compound, system, functional, offset ΔQ of the potential energy curve minima for charge states +1 and 0 [amu^½ Å], maximum atomic displacement between charge states +1 and 0 [Å]
hexagonal lanthanum oxide, "Ti replacing La, total magnetic moment 0 μB for q = +1 and 1 μB for q = 0", r2SCAN meta-GGA, 2.50, 0.14